{"compound": "Sr3MgCoO6", "space_group": "#15", "method": "r²SCAN+U", "Curie Weiss temperature [K]": -1.5}
{"compound": "Zr6AsCl15", "space_group": "Im-3m", "method": "r2SCAN", "nearest neighbours (Zr–As) [Å]": 2.50, "nearest neighbours (Zr–Cl) [Å]": 2.56}
{"compound": "NdCu9Al2", "space_group": "I41/amd", "method": "r2SCAN", "interband ε2 (0.5 eV)": 176, "interband ε2 (0.75 eV)": 72, "interband ε2 (1 eV)": 43, "interband ε2 (1.25 eV)": 22, "interband ε2 (1.5 eV)": 13, "interband ε2 (2 eV)": 8.9}
{"compound": "K2PaPuO6", "space_group": "#123", "method": "r²SCAN+U", "volume [Å³ per atom]": 16}
{"compound": "La2Cu5Zn", "space_group": "#63", "method": "r2SCAN", "mean Bader charge (La) [e]": 1.42, "mean Bader charge (Cu) [e]": -0.45, "mean Bader charge (Zn) [e]": -0.61}
{"compound": "Ca2Ni3PdP4", "space_group": "#115", "method": "r2SCAN", "reflectance (450 nm) [%]": 36, "reflectance (550 nm) [%]": 53, "reflectance (633 nm) [%]": 59, "reflectance (650 nm) [%]": 59}
{"compound": "RbLaTeCl2", "space_group": "#63", "method": "r²SCAN+rVV10 shifted to the HSE06 gap", "refractive index at 589 nm (along a)": 2.36, "refractive index at 589 nm (along b)": 1.95, "refractive index at 589 nm (along c)": 2.34}
{"compound": "AgPd(IO3)3", "space_group": "#2", "method": "r2SCAN", "elastic constant (C11) [GPa]": 32.5, "elastic constant (C12) [GPa]": 21.0, "elastic constant (C13) [GPa]": 24.6, "elastic constant (C22) [GPa]": 35.0, "elastic constant (C23) [GPa]": 22.0, "elastic constant (C33) [GPa]": 58.7}
{"compound": "SrAl2Sn2", "space_group": "#139", "method": "r2SCAN", "mean Bader charge (Sr) [e]": 1.42, "mean Bader charge (Al) [e]": 0.47, "mean Bader charge (Sn) [e]": -1.18}
{"compound": "RaSr5O6", "space_group": "#12", "method": "r2SCAN", "electrons per atom (filled shells, O 2p)": 5.4, "band centre from the valence band top (filled shells, O 2p) [eV]": -0.95}
{"compound": "YPd4Ga2", "space_group": "#136", "method": "r2SCAN", "states at the Fermi level [per eV per atom]": 0.35}
{"compound": "LaY5Ag6", "space_group": "Cmmm", "method": "r2SCAN", "mean Bader basin volume (La) [Å³]": 23.9, "mean Bader basin volume (Y) [Å³]": 17.4, "mean Bader basin volume (Ag) [Å³]": 30.4}